Simulation summary

When tetragonal Ta2Ag9Ni in P4/mmm, tetragonal is calculated with EAM (force field) (remark: without LO-TO splitting), the top optical phonon is 189 cm-1.

When tetragonal BaRu2SbP in I4mm, tetragonal is calculated with hybrid DFT (HSE06) (remark: without LO-TO splitting), the top optical phonon is 368 cm-1.

We ran DFT-PBEsol on hexagonal LiGaC in P63/mmc, hexagonal (remark: without LO-TO splitting) and found that its top optical phonon is 658 cm-1.

We ran DFT (LDA) on Na2NbVS4 in P-6m2 (remark: without LO-TO splitting) and found that its top optical phonon is 453 cm-1.

When tetragonal Mg2LaInSi in I4mm, tetragonal is calculated with PET-MAD-S 1.6 (machine-learned potential) (remark: without LO-TO splitting), the top optical phonon is 307 cm-1.

We ran PET-OMat-S (machine-learned potential) on TaCrW2C3 in R3m (remark: without LO-TO splitting) and found that its top optical phonon is 682 cm-1.

We ran DFT (r2SCAN) on tetragonal Cu2NiSn in P4/mmm, tetragonal (-1.5% strain applied along the [110] axis) (remark: without LO-TO splitting) and found that its top optical phonon is 234 cm-1.

When orthorhombic ZrSc2Ti3Sn3 in Amm2, orthorhombic is calculated with PET-MAD-S 1.6 (machine-learned potential) (remark: doubtful: it relaxed to a cell whose proportions differ from the given one's by over 8%; without LO-TO splitting), the top optical phonon is 282 cm-1.

When rhombohedral BaPtGe2 in R-3m, rhombohedral is calculated with MACE-MPA-0 (machine-learned potential) (remark: without LO-TO splitting), the top optical phonon is 161 cm-1.

When monoclinic H8NC3Cl in P21/c, monoclinic (under uniaxial strain of +2.4% in the [010] direction, other dimensions fixed) is calculated with DFT (r2SCAN) (remark: without LO-TO splitting), the top optical phonon is 3140 cm-1.

When trigonal Na2BeGeP2 in P3m1, trigonal is calculated with DFT-PBEsol (remark: without LO-TO splitting), the top optical phonon is 678 cm-1.

We ran PET-OMat-S (machine-learned potential) on monoclinic Na2Li2TaO4 in C2/m, monoclinic (remark: without LO-TO splitting) and found that its top optical phonon is 662 cm-1.

We ran PET-OMat-S (machine-learned potential) on ZrTi2Ta6 in C2/m (remark: without LO-TO splitting) and found that its top optical phonon is 180 cm-1.

When Ca4NiPd3Zn2 in C2 is calculated with DFT-PBEsol (remark: without LO-TO splitting), the top optical phonon is 220 cm-1.

We ran MACE-MPA-0+D3(BJ) (machine-learned potential) on LiIrS2 in P-3m1 (remark: without LO-TO splitting) and found that its top optical phonon is 332 cm-1.

When rhombohedral SrTiH4 in R-3m, rhombohedral (at 2 GPa) is calculated with hybrid DFT (HSE06) (remark: without LO-TO splitting), the top optical phonon is 1573 cm-1.

We ran PET-MAD-S 1.6 (machine-learned potential) on rhombohedral InYPo2 in R-3m, rhombohedral (remark: without LO-TO splitting) and found that its top optical phonon is 159 cm-1.

When CsMg3CdBi3 in Pmm2 is calculated with DFT-PBEsol (remark: without LO-TO splitting), the top optical phonon is 243 cm-1.

We ran DFT-PBEsol on ScInPbI6 in P312 (remark: without LO-TO splitting) and found that its top optical phonon is 195 cm-1.

When Ag2BiSbO4 in C2 is calculated with MACE-MPA-0+D3(BJ) (machine-learned potential) (remark: doubtful: it relaxed to a cell whose proportions differ from the given one's by over 8%; without LO-TO splitting), the top optical phonon is 559 cm-1.

We ran PET-MAD-S 1.6+D3(BJ) (machine-learned potential) on MgHg3SeTe3 in R3m (remark: without LO-TO splitting) and found that its top optical phonon is 266 cm-1.

We ran DFT-PBEsol on orthorhombic SrZn2O3 in Immm, orthorhombic (remark: without LO-TO splitting) and found that its top optical phonon is 580 cm-1.

When rhombohedral VB3 in R-3m, rhombohedral is calculated with PET-MAD-S 1.6 (machine-learned potential) (remark: without LO-TO splitting), the top optical phonon is 975 cm-1.

We ran PET-OMAD-S (machine-learned potential) on La4Sn3 in R-3 (remark: doubtful: it relaxed to a cell whose proportions differ from the given one's by over 8%; without LO-TO splitting) and found that its top optical phonon is 123 cm-1.